DFT results

formula	symmetry	system	method	remark	result
(101) face of α-cristobalite (SiO2) bearing 4.9 single silanols (≡Si–OH) per square nanometre	-	reaction O-Si(OEt)3* + O → O-Si(OEt)2(OCHMe)* + OH (hydrogen abstraction by a radical; following O-H* + Si(OEt)4 → O-Si(OEt)3* + EtOH; the grafted Si is bonded to one O of the surface), calculated in a cell of 1.63 square nanometers	RPBE//r2SCAN+rVV10	not checked against measurements; no saddle was found	effective barrier with desorption included (largest climb from any state to a later one along the reaction path) 0.15 eV
splitting of adsorbed SiClF3 into adsorbed SiClF2 and one fluorine adatom on the silicon-terminated (210) face of HfSi (axis lengths b < c < a)	-	-	harmonic transition-state theory on rev-vdW-DF2	this method missed its lab check on barriers; DFT didn't follow the whole path	log10 kf(200 °C) in s⁻¹ 9.4; log10 kf(300 °C) in s⁻¹ 9.8; log10 kf(400 °C) in s⁻¹ 10.2; base-10 logarithm of the per-site reverse rate constant in s⁻¹ at 300 °C and unit coverages -2.4; reactive sticking coefficient at 300 °C (log10) -2.7
bare Ta(110)	-	ordered monolayer of the thiol C6H5F9S (R-SH → RS* + ½ H2, R = 1H,1H,2H,2H-perfluorohexyl), 2.61 molecules per nm², 1 per cell	BEEF-vdW on rev-vdW-DF2 geometries	this kind of calculation missed its lab check; such changes were mostly too negative	work function difference (coated minus uncoated) -0.88 eV
4H-SiC	P63mc	carbon self-interstitial neighboring vanadium on the silicon site, 4H polytype, charge +2, spin 1/2, on the quasi-cubic site of Si, about Cs symmetry, nucleus: C with 2 C at 1.44 to 1.46 Å and 1 V at 1.78 Å, part of the defect, 1.78 Å from the atom with the most spin	DFT-HSE06	-	A(¹³C) principal value (smallest in magnitude) -1.03 MHz; principal ¹³C hyperfine coupling constant of intermediate magnitude 3.83 MHz; ¹³C hyperfine principal value Azz (largest in magnitude) 57.6 MHz; part of the ¹³C hyperfine constant a_iso due to core-electron spin polarization -20.8 MHz
Al	Fm-3m	cleavage through a sheet of Si on Al sites in the (111) plane, Γ_Si = 3.63 nm⁻² (1 per 4 primitive 2D cells), cell charge q = 0, cleavage between atomic planes spaced by 2.30 Å, pre-cleavage state with Si in the host	DFT-r2SCAN	estimated from the stress that remains	expansion perpendicular to the sheet -0.04 Å
monoclinic P21/c Hf0.75Zr0.25O2 with 12.5% cation-site Y doping and 3.12% of O sites vacant for charge compensation	-	fully relaxed, single Hf21Zr7Y4O62 SQS	r2SCAN+rVV10	-	average Bader charge of Y 2.24 e; average Bader charge of Hf 2.72 e; average Bader charge of Zr 2.67 e; average Bader charge of O -1.37 e
Pd2Si	P-62m	gold on the palladium site, lowest-energy inequivalent site	DFT-r2SCAN	-	Au Bader charge -0.34 e; magnetic moment on the Au atom 0 Bohr magnetons; relaxation volume 3.0 Å³; shortest Au-Si interatomic distance 2.63 Å; shortest Au-Pd interatomic distance 2.79 Å
transition state for conversion of SiH(CH3)2(OCH3) and CH3OH into SiH(CH3)(OCH3)2 and CH4 by homogeneous vapor-phase protonolysis	-	on the singlet potential energy surface	ωB97X-D3(BJ)	-	imaginary frequency ν‡ (absolute value) 1023 1/cm; net charge of the first reactant fragment from Hirshfeld population analysis -0.15 e
HfZrO4	Pc	silicon on the hafnium site neighboring lanthanum on the zirconium site, polar orthorhombic phase, Hf and Zr in alternate (001) planes, charge -1, C1 symmetry, local vibrational mode: the 3rd highest of 3	DFT-r2SCAN	its lab check passed, but had no case like this; may lie within the host's longitudinal optical band	harmonic vibrational frequency shift on substituting ³⁰Si for the defect's ²⁸Si -3.7 1/cm
gas-phase dissociative ionization e⁻ + GeMe3(NMe2) → GeMe3 + NMe2⁺ (rearranged) + 2 e⁻	-	-	r2SCAN-D4//ωB97X-D3(BJ)	not checked against measurements	0 K thermochemical threshold energy 8.93 eV
outer-sublayer S site substituted by Cl in suspended monolayer TiS3	-	-	r2SCAN+rVV10	depends on the cell's size; such values missed their lab check	acceptor ionization energy (0/-) 0.31 eV; Ec − ε(0/-) 0.21 eV; CTL (0/-1) w.r.t. vacuum -5.28 eV
a-In–Ga–Zn–O with cation ratio In:Ga:Zn = 2:3:1	-	O atom (bonded to 1 In and 2 Ga; 3.53 Å from the defect) at an O vacancy holding one H (charge -1; as H on metal; the missing O was bonded to 2 In, 1 Ga and 1 Zn; nearest metals In at 2.1 Å, Zn at 2.1 Å, Ga at 2.3 Å, In at 2.9 Å and Ga at 3.4 Å)	HSE06 on r2SCAN geometries	such values missed their lab check; a learned potential made the glass; it may ionize in a larger cell; metals trap two of the electrons, and in HSE06 such forms are almost never as stable as charge +1	NQCC C_Q for ¹⁷O 4.84 MHz
the aqueous half-reaction [WCl5(H2O)] + e⁻ ⇌ [WCl5(H2O)]⁻	-	-	ωB97M-V/C-PCM//B3LYP-D4 with no outer waters and a literature proton hydration energy	the same calculation in ωB97M-V/SMD missed its lab check; a species may have a lower form	standard half-cell reduction potential versus SHE 1.35 V
bare Pt(111) slab	-	C atom (in C11H10Co2O5; bonded to 2 C and 2 Co) of the adsorbed product of the step CCTBA → CO* + C11H10Co2O5* (CCTBA dissociates at its Co-C bond), coverage = 0.94/nm2	r2SCAN+rVV10	the program warned about the relaxation's electronic state; the product may have lower forms	smallest bonded C–C distance 1.37 Å; d_max(C–C) 1.52 Å; length of the shortest carbon–cobalt bond 1.92 Å; longest C–Co bond length 2.08 Å; height above the topmost non-hydrogen atom of the adsorbate-free surface 3.2 Å
O interstitial near the interfaces of a HfO2/SiO2/Si(001) gate stack	-	2.7 Å into the amorphous SiO2 from interface 2, the first interface of SiO2 with HfO2, bonded to 2 Si at charge -1, bonded to 2 Si at charge -2	DFT-HSE06	one site in one model; its rebonding leaves an atom further out short of a bond; not converged with the cell's size; this method missed its lab check	mass-weighted atomic displacement on charge capture or emission, ΔQ (-1/-2) 2.6 amu^½ Å
AlH(MeCp) adsorbed on Al-terminated D023-ZrAl3(110)	-	-	rev-vdW-DF2	-	net Bader charge of the adsorbate -0.70 e; ΔΦ upon adsorption (1 adsorbate per 1.47 nm²) -0.39 eV; highest harmonic wavenumber of the adsorbate 3125 1/cm